Calculated properties

r2SCAN+rVV10 gives cubic Sr6Zn3Ga2Ge2Se16 (space group I2_13, no. 199) a mean surface energy of the equilibrium shape of 0.62 J/m², a flatness of the equilibrium shape of 1, an elongation of the equilibrium shape of 1, a sphericity of the equilibrium shape of 0.96 and a formation energy of a 5 nm particle of -1.218 eV per atom.
DFT (r2SCAN) predicts that γ-ZrNiH3 has a bulk modulus of 161 GPa.
DFT (r2SCAN) gives the (110) surface of Gd3In5 (space group Cmcm) a surface energy of 0.97 J/m².
hybrid DFT (HSE06) gives triclinic Dy3Sc2Ga3O12 (space group P1, no. 1) (remark: 4f levels left out) a computed band gap of 6.18 eV.
DFT (r2SCAN) gives VNiP (space group Pnma) a volume of 11.7 Å³ per atom.
DFT (r2SCAN) predicts that hexagonal CaW3N6 (space group P6_3/mcm, no. 193) (remark: the magnetic order is undecided) has a largest atomic moment of 0.11 μB, a magnetisation of 0.13 T, a size of the spin polarisation at Fermi level of 36 % and a lead of parallel spins over the best other order of 2 meV per magnetic atom.
DFT (r2SCAN) gives Li2HfO3 (space group C2/c) a magnetic moment of 0.00 μB per atom.
r2SCAN+rVV10 predicts that triclinic Nb3MoTe6OF23 (space group P1, no. 1) has a bulk modulus of 18 GPa.